Computed values

HfTa3CN3 (space group Pm-3m) | LDA (VWN) | electronic density of states near the Fermi level (within about 0.2 eV): 0.390 states/eV per atom
MgNb2Si2 (space group P4/mbm) | BLYP | electronic density of states near the Fermi level (within about 0.2 eV): 0.715 states/eV per atom
Sc2PSe (space group P4/mmm) | PBEsol | electronic density of states near the Fermi level (within about 0.2 eV): 0.369 states/eV per atom | mean Fermi velocity ⟨v_F⟩: 6.600 10⁵ m/s | G_Hill: 64.17 GPa | modulus of elasticity (Hill average): 158.5 GPa | C11: 179.1 GPa | C12: 90.16 GPa
C15 ZrCo2 | PBEsol | electronic density of states near the Fermi level (within about 0.2 eV): 1.233 states/eV per atom | orientationally averaged unscreened plasma frequency: 3.880 eV | product of resistivity and electron mean free path, averaged over directions: 8.406 10⁻¹⁶ Ω m²
CaCu4Cd (space group F-43m) | HSE06 | electronic density of states near the Fermi level (within about 0.2 eV): 0.425 states/eV per atom | G_Hill: 31.04 GPa | modulus of elasticity (Hill average): 81.94 GPa | C11: 111.9 GPa | C12: 57.77 GPa | C44: 34.02 GPa
CdNi2Ga (space group P4/mmm) | r2SCAN | electronic density of states near the Fermi level (within about 0.2 eV): 0.529 states/eV per atom | mean Fermi velocity ⟨v_F⟩: 5.337 10⁵ m/s | orientationally averaged unscreened plasma frequency: 6.274 eV | ħω_p,ab: 6.192 eV | Drude plasma frequency for light polarized along c: 6.435 eV | product of resistivity and electron mean free path, averaged over directions: 8.245 10⁻¹⁶ Ω m²
BaCaZn (space group I4mm) | PBEsol | electronic density of states near the Fermi level (within about 0.2 eV): 0.935 states/eV per atom | mean Fermi velocity ⟨v_F⟩: 3.817 10⁵ m/s | G_Hill: 13.91 GPa | modulus of elasticity (Hill average): 34.00 GPa | C11: 40.25 GPa | C12: 11.00 GPa
Pd3TeSe5 (space group R3) | optB86b-vdW | electronic density of states near the Fermi level (within about 0.2 eV): 0.441 states/eV per atom
Mg3CuS3Se (space group Cm) | r2SCAN | electronic density of states near the Fermi level (within about 0.2 eV): 0.534 states/eV per atom
MgNbRh2 (space group P4/mmm) | PBEsol | electronic density of states near the Fermi level (within about 0.2 eV): 0.874 states/eV per atom | mean Fermi velocity ⟨v_F⟩: 3.784 10⁵ m/s | G_Hill: 51.14 GPa | modulus of elasticity (Hill average): 137.5 GPa | C11: 188.4 GPa | C12: 120.8 GPa
PdAgO2 (space group Pmmm), +2% biaxial strain parallel to (001) | r2SCAN | electronic density of states near the Fermi level (within about 0.2 eV): 0.374 states/eV per atom | mean Fermi velocity ⟨v_F⟩: 3.501 10⁵ m/s | energy relative to the unstrained structure: 5.258 meV per atom | average in-plane stress (tensile positive): 3.118 GPa
ordered PbGe0.5Sn0.5 (space group Pmm2), 1.5 GPa | HSE06 | electronic density of states near the Fermi level (within about 0.2 eV): 0.174 states/eV per atom